DFT results

When CrBe31C16 in I-43m is calculated with r2SCAN, the formation energy is -0.2 eV/atom.
When Ca2La2Mn2O9 in P321 is calculated with HSE06, the formation energy is -2.7 eV/atom.
When HoBeSi in I41md is calculated with r2SCAN, the formation energy is -0.7 eV/atom.
When Zr2VCo2IrGeBi2 in Imm2 is calculated with r2SCAN, the formation energy is -0.4 eV/atom.
We ran r2SCAN on K2Cu6P5 in I4/mmm and found that its formation energy is -0.2 eV/atom.
When Sr8CoMn7Se8O48 in P312 is calculated with r2SCAN+U, the formation energy is -1.8 eV/atom.
We ran HSE06 on Sc4Zr3O12 (scandium zirconate) in R3 and found that its formation energy is -3.7 eV/atom.
When Zn3BN3 in P63/mmc is calculated with r2SCAN, the formation energy is -0.3 eV/atom.
We ran HSE06 on SnO2 in P21/c and found that its formation energy is -1.7 eV/atom. As measured, SnO2 (cassiterite, P42/mnm) has a formation enthalpy of -581 kJ/mol (298 K).
When Ta2VSe2S4 in Cm is calculated with r2SCAN+rVV10, the formation energy is -1.1 eV/atom.
When Mg2ZnBN3 in P63/mmc is calculated with r2SCAN, the formation energy is -0.9 eV/atom.
We ran r2SCAN+U on CsVF3 in R-3m and found that its formation energy is -3.0 eV/atom.
When MnGa3Nb11WO36 in P1 is calculated with r2SCAN, the formation energy is -2.6 eV/atom.
When Mg2RhGa in P63/mmc is calculated with r2SCAN+rVV10, the formation energy is -0.5 eV/atom.
We ran HSE06 on La2PdO4 in I41/acd and found that its formation energy is -2.7 eV/atom.
We ran r2SCAN on CoTi2S4 in P-3m1 and found that its formation energy is -1.3 eV/atom.